First-principles data

Compound, Symmetry, System, Functional, Remark, Result
Cs2ZrF4Br2, P4/mmm, "+2% strain along [001], no Poisson relaxation", SCAN, doubtful, DOS at E_F 0.424 states/eV per atom
Zr3N, R-3c, -, DFT-r2SCAN, -, DOS at E_F 0.759 states/eV per atom
PtNi3Al4, P4/mmm, -, DFT-PBEsol, -, DOS at E_F 0.417 states/eV per atom
ordered Ta0.75Nb0.25C, Pm-3m, under biaxial strain of +0.8% in the (001) plane, DFT-r2SCAN, -, DOS at E_F 0.336 states/eV per atom
HfZrCSe, R3m, +2.4% biaxial strain in the (0001) plane, DFT-PBE, doubtful: the smearing may have much effect on the result, DOS at E_F 0.221 states/eV per atom
Nb2S5, C2/m, -, r²SCAN+rVV10, -, DOS at E_F 0.012 states/eV per atom
TaWC2, P3m1, -, DFT-PBEsol, -, DOS at E_F 0.591 states/eV per atom; average band velocity magnitude at E_F 3.693 10⁵ m/s
BePr3PSe4, P-43m, under 2 GPa, DFT-PBEsol, -, DOS at E_F 2.940 states/eV per atom; spin polarization near E_F 100 %; maximum site-projected spin moment 1.933 Bohr magnetons
Au4PbSnP4, Amm2, -, r²SCAN+SOC, -, DOS at E_F 0.316 states/eV per atom
Heusler Ni2CuSn, -, -, DFT-PBE, -, DOS at E_F 0.566 states/eV per atom; average band velocity magnitude at E_F 6.077 10⁵ m/s
Ga2Se2Te, -, 2D sheet, DFT-PBEsol, -, DOS at E_F 0.278 states/eV per atom
La2BiAlO6, P4/mmm, -, DFT (LDA), doubtful, DOS at E_F 0.357 states/eV per atom
ordered FeGa0.6Al0.4, C2/m, -, DFT-r2SCAN, -, DOS at E_F 0.573 states/eV per atom; spin polarization near E_F -46.04 %; maximum site-projected spin moment 2.589 Bohr magnetons
TiReS2Se2, P-6m2, at 6 GPa, PBE+D3(BJ), doubtful, DOS at E_F 0.701 states/eV per atom
CuZnAlAs2, Pmmm, -, DFT-r2SCAN, -, DOS at E_F 0.437 states/eV per atom
Y2TiAlO6, P4/mmm, -, DFT-PBEsol, -, DOS at E_F 0.320 states/eV per atom